SiO2 on Si(001) under 1.5% biaxial tension, O atom (bonded to 2 Si at 1.60 Å with an angle of 149°; 5.2 Å into the amorphous SiO2 from the interface) in a stack
functional: DFT-HSE06
remark: one small model of the interface
ground-state intrinsic atomic orbital charge q_IAO of O: -0.93 e